Simulation summary

With r2SCAN meta-GGA, we obtain for Ca₂Si₅N₈ (space group P2₁) an energy above the hull (EAH) of 25 meV atom⁻¹, a crystal binding energy relative to isolated atoms of 5.77 eV per atom and a density ρ of 3.14 g/cm3.
With r2SCAN meta-GGA, we obtain for BaSrAgAu (space group Amm2) an unscreened Drude plasma frequency ħω_p of 3.76 eV, a minimum principal-axis bare plasma energy ħω_p,min of 3.00 eV, a lowest bulk plasmon energy of 7.61 eV, a localized surface plasmon resonance quality factor −ε1/ε2 at 633 nm of 0.54, an αs (opaque sample) of 43 % and a fraction of daylight transmitted by a 10-nm-thick film of 47 %.
Calculations on GaRhO₃ (space group R-3) with r2SCAN meta-GGA yield a zz component of the Ga electric-field-gradient tensor in its principal axis system of 3.79 ×10²¹ V/m², an EFG asymmetry parameter η at the Ga site of 0.00, a magnitude of the Ga quadrupole coupling constant of 15.7 MHz, a max. NQR freq. (Ga) of 7.84 MHz, a zz component of the Rh electric-field-gradient tensor in its principal axis system of 1.84 ×10²¹ V/m² and an EFG asymmetry parameter η at the Rh site of 0.00.
With r2SCAN meta-GGA, we obtain for GdZnPO (space group R-3m) a dE_g/dP of 16.3 meV/GPa, a theoretical derivative of the band gap with respect to ln V of -1.73 eV, a theoretical aV (lowest direct gap) of -1.90 eV, a logarithmic volume derivative of the magnetic moment of 0.02 and a K of 106 GPa.